amorphous Al$_2$O$_3$ bearing 7.2 fluorine atoms per square nanometer, surface F atom (bonded to Al; 0.1 Å below the adsorbate-free surface's top heavy atom) beside intact adsorbed TiCl4, adsorbed at an areal density of 0.90/nm²
functional: PBEsol ΔSCF on r2SCAN+rVV10 geometries
remark: its lab check passed, but had no case like this; one small patch, and a learned potential made the glass; the surface is metastable, as it has a lower form; partly dissociated, with a bond stretched by over 18%; a bond of the surface opens
BE(F 1s) relative to E$_{vac}$ of the surface prior to adsorption (single-line experimental calibration): 691.50 eV